Simulation summary

SrWO4 in P2/c, monoclinic, -1.5% uniaxial strain along [001]; DFT-PBEsol; CBM effective mass 2.45 m₀
hexagonal WO3 in P6/mmm, +2.25% shear strain between [1-100] and [0001]; AM05; CBM effective mass 0.23 m₀ [experimental value: unstrained WO3 (P21/c): electron mass = 0.9 m_e (298 K, approximate value)]